| Crystal | Symmetry | Functional | Remark | Average volume per atom [Å³/atom] |
|---|---|---|---|---|
| Al2SiSe | I-42d | MACE-MPA-0 (machine-learned potential) | - | 23.5 |
| Y2Ni2Ga | Immm | PBEsol | - | 17.9 |
| ordered La2CoSi0.5Ge1.5 | Cm | r2SCAN | - | 23.0 |
| La2CeIn2 | Immm | PET-OMat-S (machine-learned potential) | doubtful: it relaxed to a cell whose proportions differ from the given one's by over 8% | 32.9 |